First-principles data

We ran ωB97X-D3(BJ) on gaseous NbF5(PMe3) (name: pentafluoro(trimethylphosphine)niobium) and found that its maximum F-Nb-P angle is 177 degrees.